{"formula": "the gas-phase reaction HfCl3(OMe) → HfCl2(OMe) + Cl", "xc": "PBE0-D3(BJ)", "length of the Hf-Cl bond to the dissociating ligand before dissociation [angstrom]": 2.326, "overall Wiberg-Mayer bond order between the leaving ligand and the rest of the complex": 1.00, "relaxed force constant of the bond that breaks [N/m]": 244, "atoms-in-molecules (AIM) charge on the leaving ligand in the reactant [e]": -0.64, "unrelaxed electronic dissociation energy [kJ/mol]": 536}
{"formula": "amorphous Ga-Zn mixed oxide with a molar Ga-to-Zn ratio of 5:1", "case": "O atom (of a hydroxyl; neighbours Zn at 1.98 Å (which has 5 O), Ga at 2.11 Å (5 O), Ga at 2.18 Å (5 O); H at 0.969 Å; 0.97 Å from the defect) at interstitial H (charge +1; as a hydroxyl; nearest metals Ga at 2.4 Å, Zn at 2.4 Å, Ga at 2.6 Å, Ga at 3.1 Å and Ga at 3.2 Å)", "xc": "r2SCAN", "remark": "such values missed their lab check; a learned potential made the glass", "¹⁷O quadrupolar coupling constant C_Q [MHz]": -6.07, "quadrupole asymmetry parameter η": 0.48}
{"formula": "NiAl intermetallic", "sg": "Pm-3m", "case": "free-standing [100] nanowire (d = 0.56 nm), 6 atoms per repeat, as Al3Ni3", "xc": "r2SCAN", "fraction of bulk bonds broken in the ideal cut (bond cutoff 2.97 Å) [%]": 43, "proportion of under-coordinated atoms in the unrelaxed, as-cut geometry [%]": 100}
{"formula": "Cl_i defect in amorphous In-Ga oxide, cation ratio In:Ga = 3:1", "case": "at a site where it rests at charge -1 as a chloride ion, with Cl bonded to In at 2.59 Å, In at 2.61 Å, In at 2.69 Å, In at 2.95 Å, Fermi level at the conduction band minimum, against ½Cl2", "xc": "DD-PBE0", "remark": "a learned potential made the glass; not checked against measurements; one site in one model; includes a lasting rearrangement of the glass", "formation energy in charge state -1 [eV]": -0.74}
{"formula": "orthorhombic (Pca2_1) ZrO2(001) ferroelectric capacitor with C-terminated TaC(111) electrodes at zero bias", "case": "8 cation planes thick, rock-salt TaC strained to fit the film, abrupt single-domain model, polarization counted from cubic fluorite, planes counted from the interface that the polarization points away from", "xc": "r²SCAN+rVV10", "remark": "not checked against measurements; an electrode reconstructed", "local density of states at the Fermi energy in cation plane 1 [per eV per cation]": 0.034, "local density of states at the Fermi energy in cation plane 2 [per eV per cation]": 0.0014, "local density of states at the Fermi energy in cation plane 3 [per eV per cation]": 8.8e-05, "local density of states at the Fermi energy in cation plane 4 [per eV per cation]": 7.9e-06, "local density of states at the Fermi energy in cation plane 5 [per eV per cation]": 1.3e-05, "local density of states at the Fermi energy in cation plane 6 [per eV per cation]": 0.00020}
{"formula": "gas-phase dissociative ionization e⁻ + ZnMe(nPr) → Zn(nPr) + CH3⁺ + 2 e⁻", "xc": "r²SCAN-D4//ωB97X-D3(BJ)", "remark": "not checked against measurements", "thermodynamic energy threshold E_thr at 0 K [eV]": 13.01}
{"formula": "the gas-phase reaction Al(CH3CH(CH2)CH3)2(N(CH3)2) → AlH(CH3CH(CH2)CH3)(N(CH3)2) + CH3C(CH2)CH3", "xc": "transition-state theory on r²SCAN-D4//PBE0-D3(BJ) with Lindemann falloff", "remark": "the same calculation in ωB97M-V missed its lab check on main-group rates", "log10(k/s⁻¹) at 300 °C and 100 Pa N2": 2.4}
{"formula": "elementary step Al(CH3)ClF* + * → AlClF* + CH3* on Al-terminated Al3Ta(110)", "xc": "r²SCAN+rVV10//rev-vdW-DF2", "remark": "the same calculation in rev-vdW-DF2 missed its lab check", "intrinsic activation energy of the surface step, from the adsorbed reactant [eV]": 0.93, "transition-state energy relative to the gas-phase reactant [eV]": -1.33}
{"formula": "amorphous In-Ga mixed oxide with a molar In-to-Ga ratio of 2:1", "case": "O atom (bonded to 3 In and 1 Ga; 3.01 Å from the defect) at an O vacancy holding one H (charge +1; as H on metal; the missing O was bonded to 2 In and 1 Ga; nearest metals In at 2.0 Å, In at 2.1 Å, Ga at 2.8 Å, In at 3.1 Å and Ga at 3.2 Å)", "xc": "r2SCAN", "remark": "not checked against measurements; a learned potential made the glass; includes a lasting rearrangement of the glass; without the cell's charged background, about 0.2 eV higher per unit of positive charge; with the core hole its sign may differ", "initial-state contribution to the O 1s binding energy shift from the average over O atoms in the defect-free film [eV]": -0.09, "ΔE_B(O 1s, initial state) with respect to the same site in the defect-free cell [eV]": -0.15}
{"formula": "Rh", "sg": "Fm-3m", "case": "unsupported 0.67-nm-thick nanosheet with (110) faces, made, 5 atomic layers, with 9.8 H atoms/nm² adsorbed in an ordered layer on the top face, 300 K, current along [1-10]", "xc": "PBEsol on rescaled r²SCAN geometries", "remark": "not checked against measurements; functionals differ widely on its moments", "ballistic conductance divided by width (G_b/W) [G₀/nm]": 13.3, "ballistic conductance per unit area [×10¹⁵ S/m²]": 1.54, "conductance per unit cross section relative to bulk in the ballistic limit": 0.663, "σ/σ_bulk (same constant τ)": 0.504, "ballistic conductance relative to the clean film along the same crystal direction": 0.829}
{"formula": "isolated C⁰–Zn⁰ atom pair", "case": "lowest electronic state found, relative to the separate atoms", "xc": "scalar-relativistic Hartree-Fock", "remark": "not checked against measurements", "interaction energy at a separation of 1.5 Å [eV]": 2.263, "interaction energy at a separation of 1.6 Å [eV]": 0.869, "interaction energy at a separation of 1.8 Å [eV]": -0.457}
{"formula": "gaseous InH2(tBu)", "case": "name: (tert-butyl)dihydridoindium", "xc": "ωB97X-D3(BJ)", "centre-to-ligand In–H distance [angstrom]": 1.731, "centre-to-ligand In–C distance [angstrom]": 2.166, "smallest angle between In–C and In–H bonds at the same In atom [°]": 119, "widest C–In–H angle [°]": 121, "angle between two In–H bonds [°]": 119}